Crystal & Space group & Case & Method & Result \\
\hline
TiCo & Pm-3m & manganese-on-titanium substitution, 1 in 16 & GGA-PBEsol & density of states within about 0.4 eV of the Fermi level 1.092 states/eV per atom; spin polarisation near the Fermi level 10.10 %; net spin moment of the cell 15.09 μB; largest spin moment on one atom 3.216 μB \\
ZrIr2Si & Cmcm & - & PET-MAD-S 1.6 (machine-learned potential) & formation energy -1.01 eV/atom \\
NbMoRuC & P-6m2 & (11-20) face, 7.5 Å film & rev-vdW-DF2 & density of states within about 0.2 eV of the Fermi level 0.736 states/eV per atom \\
Ca2Zn11CuGe4 & I4/mmm & - & r²SCAN & formation energy -0.19 eV/atom \\